Computed values

Formula, Case, Theory, Remark, Result
W(110) (clean surface), "reaction [C2H5S]* + HfCl4 → Cl* + [C2H5S]HfCl3* at a full inhibitor layer of ethanethiol (bound by EtSH → C2H5S* + ½ H2; 6.1 per nm²), less one molecule per cell,, 1.48 nm² of surface per supercell", r²SCAN+rVV10, not checked against measurements; the separated products may be too high, reaction energy (from the separated reactants to the separated products) 0.75 eV
reaction cyclo[CH2CH2CH2CH2CH2CH]* → cyclo[CH2CH2CH2CH2CHCH]* + H* on Al-terminated Al3Ti(110), -, r²SCAN+rVV10//rev-vdW-DF2, not checked against measurements, reaction energy (each species adsorbed separately) 0.38 eV
the reaction SiHF2* → SiHF* + F* on Si-terminated Mo3Si(110), -, optB88-vdW//rev-vdW-DF2, not checked against measurements, reaction energy (each species adsorbed separately) 0.28 eV
reaction SiI* + H* → HI* + Si* on Si-terminated tetragonal MoSi2(112) precovered with 7.3 Si per nm², slab area 1.24 × 10⁻¹⁴ cm² per cell, r²SCAN+rVV10//rev-vdW-DF2, not checked against measurements; the surface itself rearranges; the layer rearranges into a lower form than its reference; an adsorbed state may be short-lived; the search may have missed a lower arrangement of the layer, reaction energy (each species adsorbed separately) 1.27 eV